With HSE06 hybrid DFT, we obtain for the P_Se–Cl_Se center in 2H-tungsten(IV) selenide (2H polytype, at the measured lattice, charge 0, C3v symmetry) an interatomic distance d_P–W from the defect P, averaged over 3 adjacent W atoms of 2.429 Å and an interatomic distance d_Cl–W from the defect Cl, averaged over 3 adjacent W atoms of 2.450 Å.